{"formula": "cubic yttrium oxide", "case": "yttrium-site vacancy adjacent to a nitrogen-for-oxygen substitution (V_{Y}–N_{O}), charge +1, spin 1/2, on the Y site with 6 O at a mean 2.28 Å, about C1 symmetry, nucleus: Y with 6 O at 2.22 to 2.44 Å and 1 N at 2.94 Å, 2.94 Å from the atom with the most spin", "xc": "r2SCAN on HSE06 geometries", "Voronoi spin population of the atom [electrons]": 0.008}